{"formula": "Yb", "sg": "Fm-3m", "xc": "r²SCAN", "real part ε1 of the complex permittivity for 633 nm light": -4.9, "Im(ε) at 633 nm": 17}
{"formula": "SnAu3Mg2", "sg": "P4/mmm", "xc": "r²SCAN", "real part ε1 of the complex permittivity for 633 nm light": -31, "Im(ε) at 633 nm": 21}